Formula	Case	Method	Remark	Result
orthorhombic MoO3	Br incorporated on the O sublattice, Wyckoff 4c, CN = 1 (Mo), d_avg = 1.67 Å	r2SCAN+rVV10 with HSE06 band edges + a polaron self-interaction correction	a lower state may be missing; the host's gap is unsure; this method missed its lab check	transition level above valence band (+1/0) 2.20 eV; transition level below conduction band (+1/0) 1.05 eV
cubic CaF2	Rh incorporated on the Ca sublattice	r2SCAN with HSE06 band edges	less sure for a partly filled d or f shell; a charge may not be stable; the host's gap may be too narrow	transition level above valence band (-1/-2) 8.19 eV; transition level below conduction band (-1/-2) 1.26 eV